Computed values

rhombohedral BaTiO₃ (space group R3m), P dopant on a Ti site
functional: DFT-r2SCAN
shortest P–O bond length, q = +1: 1.54 angstrom
distance of the P atom from the lattice site, charge +1: 0.52 angstrom